CGe5 [P-1], V_C× defect, 24-site supercell; WC; electronic DOS in a window of about ±0.4 eV centered on the Fermi energy: 0.190 states/eV per atom
AgLaMg2 [Fm-3m]; r²SCAN; Poisson's ratio νH in the Hill approximation: 0.336; aggregate compressional wave velocity VP: 3.671 km s⁻¹; shear sound speed (polycrystalline): 1.826 km s⁻¹; ΘD (elastic): 212.5 K
TiCoGe [P-62m]; PW91; electronic DOS in a window of about ±0.4 eV centered on the Fermi energy: 0.815 states/eV per atom; spin polarization P close to the Fermi level: 3.91 %; maximum local spin moment: 0.187 μ_B
Se3TeZn4 [P-43m], V_Zn× defect, 32-site supercell; r²SCAN (remark: doubtful: the moment doesn't fit the electron count, so bands are partly filled on this k-mesh); total spin moment ms of the cell: 0.889 μ_B; maximum local spin moment: 0.268 μ_B
Si3Sn [P-6m2], V_Si× defect (next to 1 Si and 3 Sn), in the silicon-rich limit, using a cell of 32 atoms; PBE; ΔEf: 1.04 eV
AsAuClIn [Pmn2_1], (100) surface, 4.1 Å thick layer; PBE; average distance from each atom to its closest neighbor: 2.516 Å; separation of the film's two opposite outermost atomic planes: 3.425 Å; closest atom–atom distance: 2.444 Å
Ge2PbSi [R3m], (11-20) surface, 10.4 Å thick layer; PBEsol; average distance from each atom to its closest neighbor: 2.488 Å; separation of the film's two opposite outermost atomic planes: 9.543 Å; closest atom–atom distance: 2.408 Å
N2VW [Imm2]; PBE; electronic DOS in a window of about ±0.2 eV centered on the Fermi energy: 0.527 states/eV per atom; average Fermi velocity: 3.843 10⁵ m/s; polycrystalline shear modulus in the Voigt-Reuss-Hill approximation: 231.0 GPa; polycrystalline Young's modulus (Hill): 569.8 GPa; Poisson's ratio νH in the Hill approximation: 0.233; aggregate compressional wave velocity VP: 7.617 km s⁻¹
AlIn [P4/mmm]; PBEsol; electronic DOS in a window of about ±0.4 eV centered on the Fermi energy: 0.427 states/eV per atom; unscreened plasma energy averaged over polarisation directions: 11.91 eV; bare in-plane plasma frequency ωp,ab: 11.43 eV; unscreened plasma frequency along c: 12.80 eV; direction-averaged ρλ: 5.689 10⁻¹⁶ Ω m²; in-plane ρ0 × λ (⊥ c): 6.101 10⁻¹⁶ Ω m²
Ga3AlP2As2 [R3m], (11-20) surface, 7.9 Å film; LDA; ionisation energy: 5.34 eV
Hf2S (dihafnium sulfide) [P6_3/mmc], (10-10) surface, 11.7 Å thick layer; vdW-DF-cx; electron work function: 3.52 eV
AuTl2 [I4/mcm], Pb_Tl defect, Pb doping level: 25%; PBE; a-axis length: 7.484 Å; lattice parameter c: 5.683 Å; doped-site bond distance d_avg, averaged over the 15 nearest neighbours: 3.570 Å; relative change in volume per atom: -0.667 %
Ge3Pd2Pt2Si [I4mm]; r²SCAN; formation energy per atom: -0.40 eV per atom
Al2BInP4 [P3m1]; LDA (remark: doubtful: it includes the strain energy of another functional's geometry); formation energy per atom: -0.21 eV per atom
Mg2SnGeO6 [R3], neutral Sn interstitial, 40-atom cell, from the pure elements; PBEsol; ΔEf: 6.54 eV
GeCrTe3 [R-3], sheet, 1 layer; MACE-MPA-0+D3(BJ) (machine-learned potential); cleavage energy: 0.47 J/m2